Calculated properties

Within DFT (PBEsol), the (0001) surface plane of hexagonal Pt3U (t_film = 5.0 Å) is found to have a magnetic moment of 0.4 μB per atom.